Computed values

r2SCAN run on Pb4CdSe5 [R-3m, rhombohedral] (remark: doubtful) finished: mean electron mass = 0.16 m_e
r2SCAN run on Y4Al3N7 [R3m, rhombohedral] finished: mean electron mass = 0.34 m_e
PBEsol run on MgBe3S3Se [Pmm2, orthorhombic] (remark: doubtful) finished: mean electron mass = 0.41 m_e
PBEsol run on CdZnSnO4 [P2/m, monoclinic] finished: mean electron mass = 0.16 m_e
WC run on LuSc2InN4 [P2/m] finished: mean electron mass = 0.24 m_e
r2SCAN run on AlH3 [R-3c], at 20 GPa finished: mean electron mass = 0.35 m_e
optB88-vdW run on KLiSn4I10 [I422, tetragonal] (remark: doubtful) finished: mean electron mass = 0.36 m_e
PBEsol run on K2SF2Cl4 [I4/mmm, tetragonal], at the lattice parameters of K2SeF2Cl4 finished: mean electron mass = 0.82 m_e
mBJ run on CaGaNO [Pca21, orthorhombic] finished: mean electron mass = 0.42 m_e
r²SCAN+D3(BJ) run on C5H10N2Se2 [C2/c], on the lattice of C5H10N2S2 finished: mean electron mass = 3.37 m_e
HSE06 run on IrN2 [P21/c], -2.25% biaxial strain in the (100) plane, other dimensions held finished: mean electron mass = 1.57 m_e
LDA run on Zn5SeTe4 [Cm], +1% uniaxial strain along [001] finished: mean electron mass = 0.08 m_e
r2SCAN run on Mg2Zn2SSe3 [R3m, rhombohedral] finished: mean electron mass = 0.19 m_e
rVV10 run on C8H6S2 [P21/c], +1.5% uniaxial strain along [001], other dimensions held finished: mean electron mass = 2.75 m_e
r2SCAN run on KCdFBrCl [P1, triclinic] finished: mean electron mass = 0.47 m_e
rev-vdW-DF2 run on 2H-GaS finished: mean electron mass = 0.18 m_e
LDA run on CO2-III, pressure: 6 GPa finished: mean electron mass = 1.07 m_e
rVV10 run on C4H21NO6 [P21/m, monoclinic], pressure: 1 GPa finished: mean electron mass = 0.87 m_e
LDA run on CaCd2S3 [C2/m, monoclinic] finished: mean electron mass = 0.41 m_e
r²SCAN+D3(BJ) run on As2Se3 [C2/m], at 1.5 GPa finished: mean electron mass = 0.15 m_e; vs lab value: As2Se3 (phase not stated) at ambient pressure: electron mass 0.36 m_e
vdW-DF-cx run on CSe2 [Pnma] finished: mean electron mass = 1.54 m_e
rVV10 run on C18H10Cl2O2S2 [P-1, triclinic] (remark: doubtful) finished: mean electron mass = 5.09 m_e
PBEsol run on Li9BiSb2 [Immm, orthorhombic], -1.5% (001) biaxial strain (remark: doubtful) finished: mean electron mass = 0.36 m_e
TASK run on cubic CaSiO3 perovskite [Pm-3m], -4.5% uniaxial strain along [001], other dimensions held finished: mean electron mass = 0.66 m_e
r2SCAN run on Cu2ZnSiS2Se2 [Fmm2, orthorhombic], pressure: 8 GPa finished: mean electron mass = 0.22 m_e
r2SCAN run on Ba6MoW3O18 [R3, rhombohedral] finished: mean electron mass = 5.16 m_e
HLE17 run on 3R-GaSe, +1.5% uniaxial deformation along [11-20] finished: mean electron mass = 0.18 m_e; vs lab value: unstrained GaSe (hexagonal, P63/mmc): electron mass 1.6 m_e (along c)
r²SCAN+D3(BJ) run on C30H20OS [P-1, triclinic] finished: mean electron mass = 2.36 m_e
PBEsol run on KSeO4 [P-1, triclinic], +0.75% uniaxial deformation along [100] finished: mean electron mass = 1.40 m_e
TPSS run on LaCsSeTe [R3m, rhombohedral] finished: mean electron mass = 0.59 m_e
r2SCAN run on SnAl2O4 [Cmcm, orthorhombic] finished: mean electron mass = 0.54 m_e
HSE06 run on C10H14N4NiO10 [P-1], at 6 GPa finished: mean electron mass = 3.68 m_e